{"compound": "USbTe", "space_group": "I4/mmm", "method": "r2SCAN", "remark": "doubtful; without LO-TO splitting", "highest phonon wavenumber at q = 0 (without LO–TO splitting) [1/cm]": 130}
{"compound": "YNbS4", "space_group": "C2/c", "method": "MACE-MPA-0 (machine-learned potential)", "remark": "without LO-TO splitting", "highest phonon wavenumber at q = 0 (without LO–TO splitting) [1/cm]": 366}
{"compound": "Al4BSb5", "space_group": "I-4m2", "method": "PET-OMAD-S (machine-learned potential)", "remark": "without LO-TO splitting", "highest phonon wavenumber at q = 0 (without LO–TO splitting) [1/cm]": 479}
{"compound": "Sn3Ge12C", "space_group": "P3m1", "method": "MACE-MPA-0 (machine-learned potential)", "remark": "without LO-TO splitting", "highest phonon wavenumber at q = 0 (without LO–TO splitting) [1/cm]": 446}
{"compound": "Co3AgCu4", "space_group": "P2/m", "method": "EAM (force field)", "remark": "without LO-TO splitting", "highest phonon wavenumber at q = 0 (without LO–TO splitting) [1/cm]": 280}
{"compound": "Hf4NbN4", "space_group": "I4/m", "method": "HSE06", "remark": "without LO-TO splitting", "highest phonon wavenumber at q = 0 (without LO–TO splitting) [1/cm]": 586}
{"compound": "Ru3Co5", "space_group": "Pmm2", "method": "MACE-MPA-0 (machine-learned potential)", "remark": "without LO-TO splitting", "highest phonon wavenumber at q = 0 (without LO–TO splitting) [1/cm]": 236}
{"compound": "NaCa2Fe2N3", "space_group": "Cc", "method": "PET-OMat-S (machine-learned potential)", "remark": "without LO-TO splitting", "highest phonon wavenumber at q = 0 (without LO–TO splitting) [1/cm]": 665}
{"compound": "Pb4Ga4GeS12", "space_group": "P-42_1c", "system": "+2.4% biaxial strain in the (001) plane", "method": "HSE06", "remark": "without LO-TO splitting", "highest phonon wavenumber at q = 0 (without LO–TO splitting) [1/cm]": 398}
{"compound": "Cs4Ag2PBi", "space_group": "Amm2", "method": "MACE-MPA-0 (machine-learned potential)", "remark": "without LO-TO splitting", "highest phonon wavenumber at q = 0 (without LO–TO splitting) [1/cm]": 278}
{"compound": "SrPtO3", "space_group": "P6322", "method": "MACE-MPA-0 (machine-learned potential)", "remark": "without LO-TO splitting", "highest phonon wavenumber at q = 0 (without LO–TO splitting) [1/cm]": 571}
{"compound": "FeTi2Te4", "space_group": "C2/m", "method": "PET-OMat-S (machine-learned potential)", "remark": "without LO-TO splitting", "highest phonon wavenumber at q = 0 (without LO–TO splitting) [1/cm]": 248}